Calculated properties

[PBEsol] W₂TeMoO₁₂ [Pmmm], at 1.5 gigapascals: length of lattice vector a = 3.789 Å, lattice parameter b = 7.572 Å, lattice parameter c = 7.576 Å, ρ = 5.983 g/cm³, mean nearest-neighbour distance = 1.891 Å, shortest bond length from Te to its first coordination sphere = 1.895 Å
[PET-OMAD-S (machine-learned potential)] γ-WO₃, [100] axis strained by +2%, remaining dimensions unchanged: strain energy per atom = 3.353 meV per atom, longitudinal stress in uniaxial tension (+) or compression (−) = 2.202 GPa
[MACE-MPA-0 (machine-learned potential)] ordered Cd₀.₂₅Zn₀.₇₅O [Cm], +2% biaxial strain in (100), no Poisson relaxation: strain energy per atom = 8.193 meV per atom, average of the two in-plane principal stresses (tension taken as positive) = 4.699 GPa
[r2SCAN] fluorite-type AuAl₂: single-crystal elastic constant C44 = 57.89 GPa, polycrystalline Poisson's ratio ν (Hill average) = 0.330, isotropic aggregate V_P = 4.837 km s⁻¹, polycrystalline shear wave velocity = 2.435 km s⁻¹, Debye characteristic temperature from elastic data = 309.8 K [experimental value: Debye temperature = 297 K (CaF2 type, calorimetric, from 1.4-4.2 K heat capacity, low-temperature calorimetry)]
[PW91] Pb3Se2Te [P-3m1], -0.75% biaxial strain in the (0001) plane: volume = 31 Å3/atom
[PW91] SnZrTi₂O₈ [Pmm2], at 6 gigapascals: volume = 11 Å3/atom
[PBEsol] TlInClBr [P4mm], +2% uniaxial strain along [001], other dimensions held: theoretical energy gap = 1.7 eV
[PBEsol] ordered CoP₀.₅As₀.₅ [P6̄m2]: formation energy = -0.5 eV per atom